Simulation summary

Compound; Symmetry; Case; Method; Remark; Result
gas-phase reaction BF3(thf) → BF3 + THF; -; thf: tetrahydrofuran; a collision-limit estimate on r2SCAN-D4//PBE0-D3(BJ); not checked against measurements; "upper-limit estimate of log10(k∞ / s⁻¹) at T = 200 °C 10.4; upper-limit estimate of log10(k∞ / s⁻¹) at T = 300 °C 11.7; upper-limit estimate of log10(k∞ / s⁻¹) at T = 400 °C 12.7"
InGaZnO4 in a low-density amorphous state at 4.75 g/cm³; -; "O atom (bonded to 1 In and 2 Zn; 2.96 Å from the defect) at an O vacancy holding one H (charge +1; as H on metal; the missing O was bonded to 2 Ga and 1 Zn; nearest metals Ga at 1.7 Å, Ga at 1.9 Å, Zn at 2.3 Å, Ga at 3.6 Å and In at 3.8 Å)"; r2SCAN meta-GGA; "such values missed their lab check; a learned potential made the glass"; "C_Q (e²qQ/h) of ¹⁷O 5.51 MHz; electric-field-gradient (EFG) asymmetry η 0.06"
CoSi; P2_13; isolated [110] wire in vacuum, 0.55 nm in diameter,, 14 atoms per unit cell, composition Co7Si7; r2SCAN meta-GGA; "partly reconstructed from the ideal cut; magnetic here, unlike the bulk, perhaps spuriously"; "average bond length change upon relaxation from the ideal cut -0.4 %; maximum internuclear distance across the wire 4.9 Å"
otherwise H-covered Si(001)-2×1; -; reaction Cl* + H* → HCl(g) (recombinative desorption) at facing atoms of two dimer rows (Si-Cl and Ge-H), 2.36 nm² cell; r2SCAN+rVV10; a state with two lone dangling bonds may have a lower, spin-polarized form; ZPE(separated products) − ZPE(initial state) -0.07 eV